Computed values

| Formula | System | Theory | Remark | Result |
|---|---|---|---|---|
| an isolated pair of neutral C and Si atoms | lowest electronic state found, head-on collision, by centre-of-mass energy | scalar-relativistic CCSD(T) | not checked against measurements; less sure, as one determinant describes the pair poorly | distance of closest approach r$_{0}$ at E = 1 eV 1.292 angstrom; distance of closest approach r$_{0}$ at E = 3 eV 1.237 angstrom; distance of closest approach r$_{0}$ at E = 10 eV 1.114 angstrom |
| isolated neutral Co–Cs diatomic system | lowest electronic state found, head-on collision, by centre-of-mass energy | scalar-relativistic r2SCAN | not checked against measurements | distance of closest approach r$_{0}$ at E = 300 eV 0.864 angstrom; distance of closest approach r$_{0}$ at E = 1000 eV 0.628 angstrom; distance of closest approach r$_{0}$ at E = 3000 eV 0.4517 angstrom |
| an isolated pair of neutral Sr and Pd atoms | lowest electronic state found, head-on collision, by centre-of-mass energy | scalar-relativistic MP2 | not checked against measurements; less sure, as one determinant describes the pair poorly | distance of closest approach r$_{0}$ at E = 1000 eV 0.672 angstrom |
| an isolated pair of neutral Ni and Lu atoms | lowest electronic state found, head-on collision, by centre-of-mass energy | scalar-relativistic r2SCAN | not checked against measurements | distance of closest approach r$_{0}$ at E = 1 eV 1.651 angstrom; distance of closest approach r$_{0}$ at E = 3 eV 1.582 angstrom; distance of closest approach r$_{0}$ at E = 10 eV 1.444 angstrom; distance of closest approach r$_{0}$ at E = 30 eV 1.268 angstrom; distance of closest approach r$_{0}$ at E = 100 eV 1.045 angstrom; distance of closest approach r$_{0}$ at E = 300 eV 0.841 angstrom |
| isolated neutral In–Cs diatomic system | lowest electronic state found, head-on collision, by centre-of-mass energy | scalar-relativistic Hartree-Fock | not checked against measurements | distance of closest approach r$_{0}$ at E = 1000 eV 0.743 angstrom; distance of closest approach r$_{0}$ at E = 3000 eV 0.533 angstrom |
| isolated neutral Zr–Os diatomic system | lowest electronic state found, head-on collision, by centre-of-mass energy | scalar-relativistic LDA | not checked against measurements; lacks spin-orbit coupling, which matters here | distance of closest approach r$_{0}$ at E = 1 eV 1.580 angstrom; distance of closest approach r$_{0}$ at E = 3 eV 1.551 angstrom; distance of closest approach r$_{0}$ at E = 10 eV 1.476 angstrom; distance of closest approach r$_{0}$ at E = 30 eV 1.347 angstrom; distance of closest approach r$_{0}$ at E = 100 eV 1.146 angstrom |
| an isolated pair of neutral Os and Au atoms | lowest electronic state found, head-on collision, by centre-of-mass energy | scalar-relativistic LDA | not checked against measurements | distance of closest approach r$_{0}$ at E = 300 eV 1.013 angstrom; distance of closest approach r$_{0}$ at E = 1000 eV 0.779 angstrom; distance of closest approach r$_{0}$ at E = 3000 eV 0.589 angstrom |
| isolated neutral S–K diatomic system | lowest electronic state found, head-on collision, by centre-of-mass energy | scalar-relativistic PBE0 | not checked against measurements | distance of closest approach r$_{0}$ at E = 1 eV 1.885 angstrom; distance of closest approach r$_{0}$ at E = 3 eV 1.762 angstrom; distance of closest approach r$_{0}$ at E = 10 eV 1.517 angstrom; distance of closest approach r$_{0}$ at E = 30 eV 1.232 angstrom; distance of closest approach r$_{0}$ at E = 100 eV 0.959 angstrom; distance of closest approach r$_{0}$ at E = 300 eV 0.694 angstrom |